ordered Zr0.5Ti0.5N (No. 123), neutral V_Ti center, supercell size: 32 atoms, reference: pure elements; PBE; formation enthalpy 2.54 eV
TiNiSi2 (No. 59), neutral V_Ti center, supercell size: 32 atoms, reference: pure elements; PBE (remark: doubtful: it includes the strain energy of another functional's geometry); formation enthalpy 1.50 eV
Ga2Al3AsSb4 (Cm), neutral Sb vacancy (site 2 of 4), 30-atom cell, from the pure elements; PET-OMat-S (machine-learned potential); formation enthalpy 2.73 eV
ordered Mg0.5Cd0.5S0.5Se0.5 (No. 25), neutral S_Se center, supercell size: 32 atoms, reference: pure elements; PET-OMAD-S (machine-learned potential); formation enthalpy -0.29 eV
Hf2GeSiTe2 (P-4m2), neutral Ge-on-Si antisite, 24-atom cell, from the pure elements; PBEsol; formation enthalpy 0.09 eV
ordered Sb2Se0.5Te2.5 (No. 2), neutral V_Te center (site 2 of 3), supercell size: 30 atoms, reference: pure elements; PBE+D3(BJ); formation enthalpy 1.46 eV
Cs2MnTe2 (C2/c), neutral H interstitial, 30-atom cell, from the pure elements; PET-OMat-S (machine-learned potential); formation enthalpy 0.73 eV
Ta3CN2 (No. 155), neutral V_C center, supercell size: 24 atoms, reference: pure elements; PET-OMat-S (machine-learned potential); formation enthalpy 2.54 eV